DFT results

compound, space group, case, functional, result
monoclinic W₂Mo₂NbCrC₆, Cm, "biaxially strained by -3.6% in the (001) plane, cell otherwise fixed", HISS, "density of states within about 0.4 eV of the Fermi level 0.201 states/eV per atom; energy relative to the unstrained cell 88.58 meV/atom; mean in-plane stress, positive in tension -42.76 GPa"
monoclinic ordered Cd₂Sn₀.₅Si₀.₅O₄, P2/m, at a pressure of 6 GPa, optB88-vdW, volume 11.9 Å³/atom